Computed values

compound; symmetry; method; calculated min. direct gap [eV]
monoclinic Hg1 Ni1 O6 Pu1; C2/c, monoclinic; HSE06 hybrid DFT; 2.30